RPA@r2SCAN on r2SCAN+rVV10 geometries gives HfO2 in the tetragonal P42/nmc phase (coherent with the (001) plane of the polar phase at 0% biaxial strain, in its own most stable orientation) (remark: the same calculation in r2SCAN+rVV10 missed its lab check) a total energy difference with respect to the Pca2_1 ferroelectric film of 83.0 meV per formula unit.
r2SCAN meta-GGA predicts that an O atom (neighbours Ga at 1.85 Å (which has 4 O), Ga at 1.89 Å (3 O), Zn at 2.01 Å (4 O); 2.94 Å from the defect) at an O vacancy (charge +1; the missing O was bonded to 1 In and 2 Ga; nearest metals Ga at 1.7 Å, In at 1.8 Å, Ga at 2.5 Å, Zn at 3.4 Å and In at 3.4 Å) in low-density a-InGaZnO4 (ρ = 5.53 g/cm³) (remark: a learned potential made the glass; this form is never the stable one in HSE06) has an atomic s spin population ρs in the PAW sphere of 0.010 electrons and a p spin population ρp inside the atom's PAW sphere of 0.059 electrons.
PBE0-D3(BJ)//ωB97X-D3(BJ) gives the gas-phase dissociative ionization e⁻ + In(hfac) → In⁺ + hfac + 2 e⁻ (hfac: hexafluoroacetylacetonato) (remark: not checked against measurements) an Eth (thermochemical, 0 K) of 10.02 eV.
harmonic transition-state theory on rev-vdW-DF2 predicts that the reaction H2O* + I* → HI* + OH* on Co/Si-terminated CoSi(100) (remark: this method missed its lab check on barriers) has a log₁₀(k1/s⁻¹), forward step, per site with θ = 1 for each adsorbed reactant, T = 200 °C of 6.4, a log₁₀(k1/s⁻¹), forward step, per site with θ = 1 for each adsorbed reactant, T = 300 °C of 7.5, a log₁₀(k1/s⁻¹), forward step, per site with θ = 1 for each adsorbed reactant, T = 400 °C of 8.2 and a log10 of the reverse reaction rate per site in s⁻¹ at unit coverages and 300 °C of 12.3.
rev-vdW-DF2 gives the reaction Ru(Cp)* → Ru* + (Cp)* on Ru(10-15) a Ru-C bond length in the transition state (breaking bond) of 2.99 Å, a magnitude of the imaginary frequency at the transition state in the rigid-slab approximation of 98 1/cm, a q_ads(TS), net Bader charge of -0.41 e and a ZPE correction to the forward barrier of -0.07 eV.
r2SCAN meta-GGA predicts that scandium-doped wurtzite AlN (8.33% of cation sites) (film orientation (0001), -1% biaxial strain, Al44Sc4N48 simulation cell, one quasi-random structure) (remark: not checked against measurements) has a longitudinal bulk acoustic wave velocity along the c axis, open circuit of 10.72 km s⁻¹.
B2GP-PLYP-D3(BJ)//ωB97X-D3(BJ) gives the unimolecular decomposition of MnI(CO)3(g) to Mn(CO)3(g) and I(g) (remark: not checked against measurements; the double hybrid and the other functionals disagree; a ground state's spin is unsure; spin-contaminated) a BDE at 0 K of 3.74 eV.
ωB97X-D3(BJ) predicts that gaseous TiClBr3⁺ (doublet, cation of: tribromochlorotitanium) has a net Hirshfeld charge on the Ti atom of 0.46 e, a net Hirshfeld charge on the Cl atom of 0.03 e, a lowest Hirshfeld partial charge on any Br atom of 0.09 e, a maximum Br partial atomic charge (Hirshfeld) of 0.21 e, a net Hirshfeld spin population at the Ti site of -0.03 and a net Hirshfeld spin population at the Cl site of 0.01.
RPBE//r2SCAN+rVV10 gives the etch step (*N)2(*NH)SiH + H2O(g) → (*N)2SiH(OH)···*NH2 (H2O adding across the Si-N back bond (to *NH)) on β-Si3N4(0001) with a mixed termination of 6.0 NH2 nm⁻² and 6.0 NH nm⁻² (1.50 nm² supercell) (remark: not checked against measurements) an adsorption energy of the pre-reaction complex (negative if exothermic) of -0.15 eV and a product energy relative to the separated reactants of 1.00 eV.
rev-vdW-DF2 gives the reaction SiCl2F2* → SiCl2F* + F* on Si-terminated C54-TiSi2(111) (remark: not checked against measurements) a reaction energy at infinite separation of the adsorbed species of -0.29 eV.
RPBE predicts that Ti in the symmetric tilt Σ3(112)/[1-10] GB of fcc Al (one segregated atom for every 0.78 nm² of boundary) (remark: only its sign in r2SCAN was checked against measurements; may depend on the cell's size) has a Rice-Wang change in work of separation per solute atom, solute at its most stable site on either fracture surface (negative if embrittling) of 0.37 eV.
ωB97M-V/SMD//B3LYP-D4 with no outer waters gives the aqueous conversion of [Ce(HO2)2(H2O)5]⁺ (distorted tricapped trigonal prismatic, doublet, ligand bound by 2 O and 2 OH, protonated at coordinated O ×2) to [Ce(HO2)2(H2O)5]⁺ (dodecahedral, doublet, ligand bound by 2 O and 1 OH, protonated at O and coordinated O) (ligand, in any protonation state: peroxide) (remark: not checked against measurements) a standard free energy change ΔG° at 25 °C of 11.5 kJ/mol.
ωB97M-V//ωB97X-D3(BJ) predicts that the AlBr⁺ + Cl + 2e⁻ channel in electron ionization of gaseous AlClBr (remark: not checked against measurements) has an Eth (thermochemical, 0 K) of 11.97 eV.
HISS predicts that an O vacancy with added N near the interface of amorphous HfO2 on monolayer WSe2 (2.0 Å into the a-HfO2 from interface 1) (remark: one site in one model; one charge is only metastable; the same calculation in HSE06 missed its lab check) has a 0/-1 transition energy above the valence-band top of single-layer WSe2 of -0.03 eV.
r2SCAN+rVV10 predicts that a shorted metal-ferroelectric-metal structure of Pca2_1 Hf0.5Zr0.5O2(001) with W(110) as top and bottom electrodes (8 cation planes thick, ordered alloy, bcc W strained to fit the film, abrupt single-domain model, polarization counted from cubic fluorite, with W in place of all the outermost cations and 1 O added for each outermost cation at its top interface, polarized away from the top interface, at the interface that the polarization points toward) (remark: not checked against measurements; the film became distorted at an interface) has a number of contacts per unit area between film Hf and electrode W atoms of 15.1 per nm², a shortest contact distance between film Hf and electrode W atoms of 2.87 Å and an average Hf(film)–W(electrode) bond length of 3.32 Å.
r2SCAN+rVV10 predicts that a shorted capacitor of wurtzite Al0.67Sc0.33N (0001) between Al(111) electrodes (8 cation planes thick, ordered alloy with zigzag chains of the rarer cation, fcc Al strained to fit the film, abrupt single-domain model, with 1/3 N removed and 1/3 O added for each outermost cation at its top interface, polarized away from the top interface, at the interface that the polarization points toward) (remark: not checked against measurements) has a vertical distance between the outermost film cations and the electrode's surface plane of 2.69 Å, a rumpling of the electrode's first atomic plane of 0.10 Å, an areal charge density σ of the nearer electrode half from Bader analysis of -3.01 e/nm², an average atoms-in-molecules (AIM) charge q(N) of the film's outermost nitrogen of -2.24 e and a furthest extent of the film's nitrogen beyond its last cation layer towards the electrode of -0.53 Å.
r2SCAN-D4//ωB97X-D3(BJ) predicts that the gas-phase dissociative electron attachment e⁻ + WI → W + I⁻ (remark: not checked against measurements; a ground state's spin is unsure) has an Eth (thermochemical, 0 K) of -0.10 eV.
PBEsol on HSE06 geometries predicts that the arsenic vacancy in zinc-blende GaAs (charge 0, spin 1/2, about Cs symmetry, nucleus: Ga with 4 As at 2.45 to 2.46 Å, 4.13 Å from the atom with the most spin) (remark: this charge is never the stable one; the isotropic part lacks core polarization) has an A_iso(⁶⁹Ga) of 123 MHz and an anisotropic part (A∥ − a_iso)/2 of the ⁶⁹Ga hyperfine interaction of 4.71 MHz.
PBEsol Born charges gives the cell's unreacted Si-H bonds (14, held in place) around the step H* + H* → H2(g) (with one atom from each of two neighbouring top atoms that aren't dimerised (SiH-H and SiH-H); each site atom also has an outer H) on H/Si(001)-(2×1) (2.4 nm² supercell) (remark: not checked against measurements; rough, from few k-points) a pre-reaction IR intensity summed over their stretching modes, with the field perpendicular to the surface of 184 km/mol.
HSE06 hybrid DFT gives Ni4B3 [C2/c] (r2SCAN structure, axes b < a < c) a ρλ product (constant mean free path, from the direction-averaged conductivity) of 17.9 ×10⁻¹⁶ Ω m².
ωB97X-D3(BJ) gives the gas-phase reaction HfCl4 + Si(NH2)(OSiH3)3 → Hf(NHSi(OSiH3)3)Cl3 + HCl (second reactant: a molecular model of an amino group on oxide; surface modeled: silicon oxynitride) (remark: the new group bends back onto the metal, which a surface may not allow) a new Hf–N bond length in the first product of 2.05 Å, a MBO of the newly formed Hf–N bond in product 1 of 1.00 and a partial atomic charge (Hirshfeld) on Hf in product 1 of 0.65 e.
HSE06 hybrid DFT predicts that strontium-doped wurtzite ZnO (25% of cation sites) (relaxed lattice parameters and positions (zero stress), one Zn36Sr12O48 SQS, no configurational averaging) (remark: not checked against measurements) has a thickness-extensional coupling factor squared, k_t² of 11.1 %.
CCSD(T)//ωB97X-D3(BJ) predicts that gaseous Os(OH)2 (name: dihydroxoosmium) (remark: not checked against measurements) has a vertical electron detachment energy of the anion of 2.24 eV.
transition-state theory on HSE06-D3(BJ)//r2SCAN+rVV10 predicts that the etch step H2O2(g) → H2O (near the surface, with no covalent bond to it) + O (on its neighbour Si and a further Si), with the surface's Si-Si parted (the first reaction of H2O2 near the Ge-Si back bond of (*Si)2(*SiH)GeH) on H-terminated Si0.5Ge0.5(100)-(2×1) surface with one H per dimer atom (at a site where one Si atom starts bonded to Si at 2.35, Ge at 2.38, Ge at 2.40, Ge at 2.41 Å, 1.22 nm² cell) (remark: r2SCAN+rVV10 missed its lab check on barriers; another bond may react more easily; one random arrangement of the alloy) has a log10(rate/s⁻¹) per free site, from the gas at 1 Torr and 25 °C of -10.3, a log10(rate/s⁻¹) per free site, from the gas at 1 Torr and 250 °C of -4.8, a log10(rate/s⁻¹) per free site, from the gas at 1 Torr and 600 °C of -1.7, a log10 of the kinetic constant in s⁻¹ for the adsorbed molecule passing over the barrier at 25 °C of -4.5, a log10 of the kinetic constant in s⁻¹ for the adsorbed molecule passing over the barrier at 250 °C of 2.5 and a log10 of the kinetic constant in s⁻¹ for the adsorbed molecule passing over the barrier at 600 °C of 6.3.
r2SCAN on r2SCAN+rVV10 geometries predicts that reacted NH (turned into NH2 (with H from the slab, on O)) on hydroxylated α-Al2O3(0001) surface with 15.3 bridging OH groups per nm² (0.73 nm⁻² coverage) (remark: other products may be lower) has a change in vacuum level on adsorption (after minus before) of 0.10 eV.
transition-state theory on optB88-vdW//r2SCAN+rVV10 predicts that MoCl5 adsorbed on a full inhibitor layer of aniline (bound by aniline → C6H6N* + ½ H2; 2.0 per nm²) on clean W(110) surface (surface cell area 1.48 nm², p = 10 Pa) (remark: not checked against measurements; with estimated vibrations) has a log10 θeq of the intact molecule at 400 °C, neglecting reactions of 0.0.
scalar-relativistic r2SCAN gives the rhodium–bismuth neutral-atom pair in isolation (in the lowest electronic state located) an energy gap between the two lowest electronic configurations found at 1.2 Å of 0.42 eV, an energy gap between the two lowest electronic configurations found at 1.3 Å of 0.94 eV, an energy gap between the two lowest electronic configurations found at 1.4 Å of 0.08 eV, an energy gap between the two lowest electronic configurations found at 1.5 Å of 0.20 eV, an energy gap between the two lowest electronic configurations found at 1.6 Å of 0.27 eV and an energy gap between the two lowest electronic configurations found at 1.8 Å of 0.56 eV.
ωB97M(2) with measured sublimation enthalpies and rev-vdW-DF2's formation energy of the solid gives the reaction 1/2 [NiCl2]2(g) + 3 SiH4(g) → NiSi2(s) + SiCl2(g) + 6 H2(g) (remark: the same calculation in ωB97M-V missed its lab check) an enthalpy of reaction at 298 K of -1.82 eV.
r2SCAN+rVV10//rev-vdW-DF2 gives the surface reaction MoH(CO)2_ads → MoH(CO)_ads + CO_ads over Mo(110) (remark: this method puts whole depositions too far uphill) a reaction energy at infinite separation of the adsorbed species of 0.37 eV.
detailed balance with unit sticking on optB88-vdW//rev-vdW-DF2 gives cod adsorbed on Ir(211) (cod: 1,5-cyclooctadiene) (remark: the same calculation in rev-vdW-DF2 missed its lab check on binding energies) a lg(k_des/s⁻¹) at T = 200 °C of -14.5, a lg(k_des/s⁻¹) at T = 300 °C of -8.7 and a lg(k_des/s⁻¹) at T = 400 °C of -4.7.
harmonic transition-state theory on r2SCAN+rVV10//rev-vdW-DF2 gives the Langmuir–Hinshelwood step Al(N(CH3)2)3* + TiI4* → Al(N(CH3)2)3I* + TiI3* on the Al-terminated Al3Ti(110) slab (remark: the same calculation in rev-vdW-DF2 missed its lab check on barriers; may include the slab's own magnetism; close to its periodic image, so may depend on the cell's size; only an estimate, as no saddle converged) a log₁₀(k1/s⁻¹), forward step, per site with θ = 1 for each adsorbed reactant, T = 200 °C of 0.6, a log₁₀(k1/s⁻¹), forward step, per site with θ = 1 for each adsorbed reactant, T = 300 °C of 2.7, a log₁₀(k1/s⁻¹), forward step, per site with θ = 1 for each adsorbed reactant, T = 400 °C of 4.2 and a log10 of the reverse reaction rate per site in s⁻¹ at unit coverages and 300 °C of 7.6.
ωB97M-V//ωB97X-D3(BJ) predicts that the gas-phase dissociation SnH(vinyl) → SnH + C2H3 (remark: not checked against measurements) has a BDE at 0 K of 2.72 eV.